DFT results

crystal; space group; system; functional; remark; result
a single Ru adatom on Ti(0001) under 3% of biaxial compression; -; -; PBEsol; "the same calculation in r2SCAN+rVV10 missed its lab check on metal adatoms; the program warned about an electronic state; the clean slab's structure differs between functionals"; energy change on adsorbing an isolated atom on the surface (negative if bound) -8.097 eV
decomposition of adsorbed Si₂H₆ to adsorbed SiH₃SiH₂ and adsorbed H on silicon-terminated tetragonal MoSi₂(112) with 16.9 extra silicon atoms preadsorbed per square nanometer; -; surface cell area 1.24 nm²; RPBE//rev-vdW-DF2; "the surface itself rearranges; the layer rearranges into a lower form than its reference; the layer has a lower arrangement that the search missed; counts from the reactant's rearranged layer; the reactant is unbound in this method, so this means little"; intrinsic activation energy of the surface step, from the adsorbed reactant 0.46 eV
CsCl-type RuSi(110) (Ru/Si-terminated) with an atomic N adlayer; -; surface cell area 0.97 nm²; optB88-vdW//rev-vdW-DF2; not checked against measurements; average formation energy per adsorbate with respect to N₂ gas, 1.0 adsorbates/nm² -0.09 eV
gaseous triisopropoxyborane (B(OiPr)3); -; "C atom (bonded to 3 H and C; one of 6 alike), isolated gas-phase molecule"; HSE06 ΔSCF on r2SCAN+rVV10 geometries; -; "C 1s XPS binding energy on the vacuum scale with single-line experimental calibration 290.31 eV; shift in C 1s core ionisation energy relative to carbon attached to 4 H in CH₄ gas -0.53 eV"
wurtzite GaN; P63mc; interstitial F next to interstitial F, in its lowest form at each charge; r2SCAN; not checked against measurements; "lowest principal value of the force dipole tensor at defect charge q = -1, Fermi level at the top of the valence band (positive when it dilates the crystal) 12.9 eV; middle eigenvalue of the elastic dipole tensor, charge state -1, EF at the valence band maximum (positive for lattice expansion) 14.3 eV; maximum eigenvalue of the elastic dipole tensor Pij for q = -1 and EF = E_VBM (positive = expansive) 31.7 eV"
gas-phase reaction B(NH2)2(NMe2) → B(NH2)(NMe2) + NH2; -; -; a collision-limit estimate on r2SCAN-D4//PBE0-D3(BJ); not checked against measurements; "log10 of an upper bound on the high-pressure rate constant in s⁻¹ at 200 °C -34.3; log10 of an upper bound on the high-pressure rate constant in s⁻¹ at 300 °C -25.1; log10 of an upper bound on the high-pressure rate constant in s⁻¹ at 400 °C -18.6"
Al₃Nb; #139; V_Nb center, D0_22 structure; RPBE + defect scattering theory; "not checked against measurements; only the initial slope, as a whole at.% may add far less"; average residual resistivity per at.% over crystal directions, dilute limit 105 μΩ cm per at.%
vacant O site near the interface of (001)-oriented monoclinic ZrO₂ on amorphous SiO₂; -; 4.9 Å into the amorphous SiO2 from interface 1, at a site bonded to 2 Si, Fermi level at the VBM of monoclinic ZrO2, against O2 molecules; HISS; "one site in one model; not checked against measurements"; "formation energy for a defect charge of +2 1.62 eV; formation energy for a defect charge of +1 4.26 eV; formation energy for a defect charge of 0 6.10 eV"